formula  space group  case  functional  remark  calculated band gap Eg [eV]  experiment
Ba3 Nb2 O9 Sr1  P-3m1  under uniaxial strain of -1.2% in the [11-20] direction  DFT (r2SCAN)  -  3.5  -
ordered Sc0.5Ga0.25Al0.25N  I-4  under uniaxial strain of +3% in the [110] direction  r2SCAN-L  -  3.0  -
Co2 Mg1 Ta1  Fm-3m  lattice parameters set to MgTaIr2 values  N12  -  0.0  -
Ag1 Pd2 Zn1  Fm-3m  lattice parameters set to MgPd2Ag values  rSCAN  -  0.0  -
ordered BCl1.5I1.5  P-6  at 1 gigapascals  B3LYP  -  3.9  -
Nb2 O7 Sc2  Fd-3m  -  hybrid DFT (HSE06)  -  0.0  -
Cu1 Hf5 Mn4  P4/mmm  +2.4% strain along [110], no Poisson relaxation  hybrid DFT (HSE06)  -  0.0  -
ordered YCuSe0.75S0.25Te  Pm  -  hybrid DFT (HSE06)  -  2.0  -
BaSr4SnS6  C2/m  -  DFT (r2SCAN)  -  2.3  -
Ag1 Cu1 O3 Sb1  Pc  -  HSE12s+SOC  -  2.7  -
ordered CuIn0.5Al0.5SSe  P1  at 1.5 gigapascals  DFT (r2SCAN)  -  1.0  -
C6H4S4  P21/c  at 6 GPa  HSE06+D3(BJ)  -  1.6  -
Mo1 O12 Re3  Pmmm  -  rSCAN  -  0.0  -
BaZrSn2O7  C2  -  hybrid DFT (HSE06)  -  4.1  -
ordered Mg0.5Zn1.5MnSSe2  Cm  -  hybrid DFT (HSE06)  -  2.2  -
Hg1 N6  P21/c  -  HSE06+D3(BJ)  -  3.6  -
C5 W3 Zr3  Cm  -  DFT (r2SCAN)  -  0.0  -
ordered BaHf0.5Zr0.5F6  C222  (100) biaxial strain, ε = +1%  DFT (r2SCAN)  -  7.1  -
Co1 Ge3 Pd3 Ti2  Amm2  -  SOGGA  -  0.0  -
Ge2 Ru4 Si2 Ti1 Zr2  Immm  -  HISS  -  0.0  -
C24H16F4I2N2  P-1  under uniaxial strain of +1.2% in the [010] direction  RS-DDH  -  5.3  -
Mn4FePtPd4  P4mm  -  HISS  not the ground state  0.0  -
Cu7 Si2  P-3m1  at 12 gigapascals  DFT (r2SCAN)  -  0.0  -
ordered Hf0.25Zr0.75P  P-3m1  sheared by +3.38% between the [11-20] and [1-100] axes  DFT (r2SCAN)  -  0.0  -
Cl1 Hf1 I3  P63mc  -  r2SCANh  -  4.1  -
F2 Se2 W1  Cmcm  -  SCAN  -  0.9  -
carbon disulphide (CS2)  Pa-3  (001) biaxial strain, ε = +0.8%  HSE06+D3  -  4.4  -
orthorhombic mercury(II) oxide  -  -  HSE06@PBE  -  2.2  band gap 2.21 eV (300 K)
Al4 Ga2 N3 P3  Cm  +2% (100) biaxial strain, out-of-plane dimension fixed  mTASK  -  1.2  -
Au1 Pd1  R-3m  -  DFT-LDA  -  0.0  -
C6 Mo1 Si4 Zr1  Pmm2  -  DFT-LDA  -  0.0  -
WTaCo3Ir  R3m  -  hybrid DFT (HSE06)  -  0.0  -